First-principles data

[DFT-r2SCAN] K3Eu(BO3)2 (Pnnm): net moment = 0.50 μB/atom
[r2SCAN shifted to the HSE06 gap] K4AgF5 (I4/m): refractive index at 589 nm (across c) = 1.47, refractive index at 589 nm (along c) = 1.48
[r2SCAN+rVV10] Y2BiSb (R-3m): unscreened plasma energy of free electrons = 2.23 eV, lowest plasmon = 14.93 eV, sunlight absorbed by an opaque piece = 59 %, daylight through a 10 nm film = 34 %, width of hyperbolic range = 0.00 eV, mean interband ε2 from 800 to 2500 nm = 8.5
[DFT-r2SCAN] Ba2MgB2S6 (R-3m): hole mass (in the ab plane) = 0.42 m_e, hole mass (along c) = 2.7 m_e
[DFT-r2SCAN] La2Rh4InGe3 (P-4m2) (remark: metallic, and in good metals electrons carry most of the heat): bulk over shear modulus = 3.54, longitudinal sound speed = 4.56 km/s, transverse sound speed = 2.07 km/s, mean sound speed = 2.33 km/s, Debye temperature = 259 K, minimum lattice thermal conductivity = 0.67 W/(m K)
[DFT-r2SCAN] RbEuMo2O8 (P4/nnc): effective density of valence states at 300 K = 4.4e+20 per cm³, distance to the next valence band of its spin = 0.00 eV, distance to the valence top of the other spin = 0.13 eV
[DFT-r2SCAN] Ba2MgC6O6N6 (R-3): elastic constant (C11) = 197 GPa, elastic constant (C12) = 46.0 GPa, elastic constant (C13) = 35.6 GPa, elastic constant (C33) = 79.2 GPa, elastic constant (C44) = 14.5 GPa, elastic constant (C14) = -8.5 GPa
[r2SCAN+U shifted to the HSE06 gap] V4O7F5 (P1): refractive index at long wavelengths = 2.12, electronic permittivity = 4.48, refractive index at 589 nm = 2.23, birefringence at long wavelengths = 0.394, birefringence at 589 nm = 0.470, onset of direct absorption at 1 per μm = 2.55 eV
[DFT-r2SCAN] ZrSnGe (Cmcm): states at the Fermi level per eV per atom of its element (Zr 4d) = 0.42, states at the Fermi level per eV per atom of its element (Sn 5s) = 0.046, states at the Fermi level per eV per atom of its element (Sn 5p) = 0.079, states at the Fermi level per eV per atom of its element (Ge 4s) = 0.037, states at the Fermi level per eV per atom of its element (Ge 4p) = 0.14
[DFT-r2SCAN] Y3TaN4 (Cmmm): states at the Fermi level = 0.21 per eV per atom
[DFT-r2SCAN] Pa3Pu2O9 (I-4m2): energy of formation = -3.71 eV/atom
[r2SCAN+rVV10 shifted to the HSE06 gap] Rb2TlPuCl6 (P21/c): onset of direct absorption at 1 per μm = 4.26 eV, calculated onset above band gap = 0.71 eV, onset of direct absorption at 10 per μm = 6.11 eV, direct absorption at 589 nm = 0.00 per μm, efficiency of an ideal solar cell 0.5 μm thick by direct absorption = 0.1 %
[DFT-r2SCAN] Ba4LaIn5 (P4/mmm): elastic constant (C11) = 37.1 GPa, elastic constant (C12) = 23.5 GPa, elastic constant (C13) = 21.6 GPa, elastic constant (C33) = 41.4 GPa, elastic constant (C44) = 23.7 GPa, elastic constant (C66) = 26.7 GPa
[DFT-r2SCAN] Pd5AlSn (P4/mmm): resistivity times mean free path along worst axis = 14.8 ×10⁻¹⁶ Ω m²
[DFT-r2SCAN] Hf3Zr3NbN8 (R-3m): electrons per atom (filled shells, Hf 5d) = 2.2, band centre from the Fermi level (filled shells, Hf 5d) = -4.73 eV, electrons per atom (filled shells, Zr 4d) = 2.4, band centre from the Fermi level (filled shells, Zr 4d) = -4.22 eV, electrons per atom (filled shells, Nb 4d) = 3.1, band centre from the Fermi level (filled shells, Nb 4d) = -4.83 eV
[DFT-r2SCAN] Sr2Hf3O8 (C2/m): distance to the next valence band = 0.07 eV
[DFT-r2SCAN] Cs2GdYO4 (P-3m1): mean Bader charge (Cs) = 0.78 e, mean Bader charge (Gd) = 2.08 e, mean Bader charge (Y) = 2.19 e, mean Bader charge (O) = -1.46 e
[DFT-r2SCAN] AuSbOSe (P21): electrons per atom (filled shells, O 2p) = 5.0, band centre from the valence band top (filled shells, O 2p) = -4.35 eV, electrons per atom (filled shells, Se 4p) = 4.5, band centre from the valence band top (filled shells, Se 4p) = -2.83 eV
[r2SCAN+U] Mg4CoO5 (P-1): mean electron mass = 26.00 m_e
[r2SCAN+rVV10] SrAuSb (P63/mmc): nearest neighbours (Au–Sb) = 2.71 Å, nearest neighbours (Sr–Au) = 3.47 Å
[r2SCAN+rVV10] CH6O8P2Pu (P21/c): mean electron mass = 44.00 m_e
[r2SCAN+rVV10] K2Bi2US6 (C2/m): distance to the next valence band of its spin = 0.00 eV
[DFT-r2SCAN] BaBi2Al4O12 (I4/m): energy above hull = 11 meV/atom, cohesive energy = 5.34 eV/atom, density = 6.27 g/cm³, formation energy with spin-orbit coupling = -2.398 eV/atom
[DFT-r2SCAN] La(OH)Se (P21/m): electrons per atom (filled shells, La 5d) = 1.4, band centre from the valence band top (filled shells, La 5d) = -2.75 eV, electrons per atom (filled shells, La 4f) = 0.2, band centre from the valence band top (filled shells, La 4f) = -1.58 eV, electrons per atom (filled shells, O 2p) = 4.8, band centre from the valence band top (filled shells, O 2p) = -4.19 eV